DFT results

When the etch step (*Ge)2(*GeH)Ge(CH3) + HCl(g) → (*Ge)2GeCl(CH3) + *GeH2 (HCl breaking the Ge-Ge dimer bond) on H/Ge(100)-(2×1) with H-Ge-Ge-H dimers (simulation box with 1.28 nm² in-plane area) is calculated with RPBE//r²SCAN+rVV10 (remark: r2SCAN+rVV10 missed its lab check on barriers), the energy barrier from the adsorbed reactants to the transition state is 1.46 eV, the ΔE‡ measured from the separated reactants is 1.52 eV, the activation energy of the reverse reaction is 1.24 eV and the overall activation barrier ΔE‡ (largest uphill difference between any state and a subsequent one) is 1.52 eV.
We ran rev-vdW-DF2 on the elementary step SiH3SiH* → SiH3* + SiH* over (Ni,Si)-terminated NiSi(010) indexed with b < a < c (remark: this method missed its lab check; the saddle has no imaginary mode on a rigid slab; the saddle is mainly another motion than the bond's breaking) and found that its ETS − EIS, with the adsorbed reactant as initial state is 0.48 eV.
We ran B3LYP-D4/C-PCM on the TS for cleavage of the Al-N bond of the AlN cluster model Al(OH)2(H2O)-NH2 by acid hydrolysis with aqueous H3O⁺ (3 further explicit waters, etchant at 1 mol/L, hydrolysis; at this point: Al-N breaks and H transfer) and found that its length of the Al–N bond to the leaving group is 2.875 Å and its magnitude of the imaginary frequency ν‡ is 207 1/cm.
We ran PBEsol on HSE06 geometries on an O–S defect pair (O(i)–S(C)) in 4H-silicon carbide (4H polytype, charge +1, spin 1/2, on the quasi-cubic site of C, about C1 symmetry, nucleus: S with 4 Si at 2.17 to 2.30 Å, part of the defect, 5.59 Å from the atom with the most spin) (remark: this charge is never the stable one) and found that its ³³S nuclear quadrupole coupling constant is 6.52 MHz and its net unpaired spin inside the atomic Voronoi polyhedron is 0.001 electrons.
When a knocked-on boron atom in boron nitride (hexagonal BN structure, bonded to 3 N, 192-atom cell at 0 K, at r2SCAN+rVV10's lattice, kicked about 3° off [-1010], 3° from pointing at a bonded neighbour, on a line that passes 0.1 Å from the N atom 1.4 Å ahead, one trajectory after a recoil of 39.1 eV) is calculated with PBEsol on r²SCAN geometries (remark: not checked against measurements), the stored defect energy after relaxation is 8.75 eV.
When Nb substituting for W in amorphous W4N (averaged over sites) is calculated with r²SCAN (remark: not checked against measurements; a learned potential made the glass), the formation energy of the substitutional atom, bulk Nb and W references is -0.37 eV.
When the etch step Cl2(g) → 2 Cl (each on 1 Cu), with the surface's Cu-Cu formed, and Cu-Cu and Cu-Cu parted (Cl2 breaking its Cl-Cl bond) on Cu2O(111) (clean surface) (simulation box with 1.24 nm² in-plane area) is calculated with HSE06-D3(BJ)//r²SCAN+rVV10 (remark: not checked against measurements; its electronic state is in doubt; the surface is metastable, as it has a lower form), the energy of the product state with respect to the non-interacting reactants is -3.54 eV.
When the band of the in-plane vibration of H bonded to three Rh (the higher in wavenumber of 2 such; one mode per cell) at the reacting site before the step OMe* + H* → MeOH (earlier: MeOH dissociates at a bond to H) on bare rhodium (111) substrate (computational cell 1.0 nm² in area) is calculated with GGA-PBEsol (remark: such values missed their lab check in r2SCAN+rVV10), the harmonic normal-mode frequency is 864 1/cm.